Simulation summary

At the DFT (r2SCAN) level, Hg3MnS2Te2 [R-3m] shows a mass per unit volume of 8.530 g/cc, a mean distance to the closest neighbouring atom of 2.840 Å, a unit-cell edge length a of 4.036 Å, a cell parameter along the c axis of 40.40 Å and a ⟨d_NN⟩ (Hg site, 6-fold coordination) of 2.949 Å.